Calculated properties

Pu3Co (Cmcm)
functional: r2SCAN meta-GGA
electric field gradient V$_{zz}$ at Co: 4.60 ×10²¹ V/m²
EFG asymmetry (Co): 0.37
abs(C$_{Q}$) for Co: 46.7 MHz
highest zero-field quadrupole resonance frequency of the Co nuclei: 9.87 MHz

yttrium nickel boride (Y$_{2}$Ni$_{6}$B) (R$\bar{3}$m, No. 166)
functional: r2SCAN meta-GGA
absorptive part ε$_{2}$ of the interband dielectric function averaged from 800 to 2500 nm: 37

CdTe (cadmium telluride) (R$\bar{3}$m, No. 166)
functional: HSE06 hybrid DFT
calculated E$_{g}$: 1.69 eV
lab value: CdTe (cubic, F-43m): band gap 1.45 eV

vanadium ruthenium silicide (V$_{3}$Ru$_{3}$Si$_{2}$) (R3m, No. 160), recoil-free γ-ray resonance absorption by ruthenium-99
functional: r2SCAN meta-GGA
site-averaged isomer shift δ$_{IS}$ (rel. to Ru metal): -0.27 mm/s

NaTlBr2 (R-3m)
functional: r2SCAN+rVV10
mean Bader charge on sodium atoms: 0.88 e
mean Bader charge on thallium atoms: 0.66 e
mean Bader charge on bromine atoms: -0.77 e

rubidium neptunium nitride (RbNpN$_{2}$) (C2/m, No. 12)
functional: r2SCAN meta-GGA
electric field gradient V$_{zz}$ at Rb: -12.8 ×10²¹ V/m²
EFG asymmetry (Rb): 0.30
abs(C$_{Q}$) for Rb: 41.4 MHz
highest zero-field quadrupole resonance frequency of the Rb nuclei: 21.0 MHz
electric field gradient V$_{zz}$ at N: -0.74 ×10²¹ V/m²
EFG asymmetry (N): 0.59

La3AsO3 (R-3)
functional: r2SCAN meta-GGA
shortest La–O distance: 2.39 Å
shortest La–As distance: 3.10 Å

ZnNi2TeO6 (Pnnm)
functional: r2SCAN+U
bulk modulus B: 169 GPa

CH$_{3}$EuO$_{7}$S (P4$_{1}$, No. 76)
functional: r2SCAN+rVV10
energy above hull (E$_{hull}$): 43 meV/atom
atomization energy per atom: 4.77 eV per atom
volumetric mass density: 3.78 g/cm³

CeAc4N5 (I4)
functional: r2SCAN meta-GGA
Ac 5f electron count per atom (filled states): 0.3
centre of gravity of the occupied Ac 5f states with respect to the Fermi energy: -2.52 eV
N 2p electron count per atom (filled states): 3.9
centre of gravity of the occupied N 2p states with respect to the Fermi energy: -2.48 eV

Mg$_{2}$Ni intermetallic (I4/mcm, No. 140)
functional: r2SCAN meta-GGA
reflectivity (450 nm): 65 %
reflectivity (550 nm): 53 %
reflectivity (633 nm): 60 %
reflectivity (650 nm): 60 %

C$_{16}$H$_{18}$N$_{2}$O$_{3}$S (P$\bar{1}$, No. 2)
functional: r2SCAN+rVV10
shortest C–H distance: 1.08 Å
shortest C–O distance: 1.22 Å
shortest C–N distance: 1.32 Å
nearest-neighbour spacing d(C–C): 1.39 Å
shortest C–S distance: 1.74 Å